Simulation summary

tetragonal HfAuSi2 (No. 129) by HISS → calculated band-gap energy 0.00 eV
orthorhombic TaVGe (No. 74), uniaxial strain ε = -2.4% along [100] by r2SCAN → cell volume per atom 14.8 A^3/atom
hexagonal Pd2Pb3 (No. 194) by PET-OMAD-S (machine-learned potential) → cell volume per atom 23.6 A^3/atom
orthorhombic Pt5Ag (No. 65) by EAM (force field) → incompressibility 265 GPa
triclinic WSn2S4Se2 (No. 2), chemically ordered, P-1 by rVV10 → cell volume per atom 23.9 A^3/atom
tetragonal Co5Cu2Al7 (No. 123) by MACE-MPA-0 (machine-learned potential) → E_form -0.50 eV/atom
Ti2SiGe (Pmmm), +3% shear strain between [001] and [100] by vdW-DF-cx → near-Fermi-level density of states (DOS, window half-width ≈ 0.2 eV) 0.595 states/eV per atom, mean Fermi velocity ⟨v_F⟩ 3.631 10⁵ m/s, energy relative to the unstrained structure 2.618 meV/atom, τ_shear 1.832 GPa
monoclinic Au2Co2TeO6 (No. 12), biaxially strained by +4.5% in the (010) plane by PBEsol → near-Fermi-level density of states (DOS, window half-width ≈ 0.4 eV) 0.570 states/eV per atom, spin polarisation in the vicinity of the Fermi level -53.59 %, maximum site-projected spin moment 2.509 Bohr magnetons, energy relative to the unstrained structure 34.23 meV/atom, mean biaxial stress (tension positive) 8.516 GPa
tetragonal MgHfO3 (No. 99) by SevenNet-l3i5+D3(BJ) (machine-learned potential) → cell volume per atom 13.6 A^3/atom
tetragonal BeCdSnO4 (No. 82) by r2SCAN+D3(BJ) → calculated minimum vertical band gap 2.192 eV
rhombohedral PdIr3GeSi3 (No. 146) by r2SCAN-L → E_form -0.31 eV/atom
Cu2HgPbSe2Te2 (C2) by r2SCAN → near-Fermi-level density of states (DOS, window half-width ≈ 0.2 eV) 0.244 states/eV per atom
orthorhombic GeSn3 (No. 59) by r2SCAN → cell volume per atom 32.0 A^3/atom
RuGe (Pnma) by vdW-DF3-opt2 (remark: doubtful: it includes the strain energy of another functional's geometry) → E − E(P213) 52.20 meV/atom
monoclinic C5FeO5 (No. 15) by rVV10 (remark: doubtful) → direction-averaged hole mass m_h (harmonic mean) 5.862 mₑ
cubic ScPtAgAl (No. 216) by MACE-MPA-0 (machine-learned potential) (remark: without LO-TO splitting) → top zone-centre optical mode 248 cm⁻¹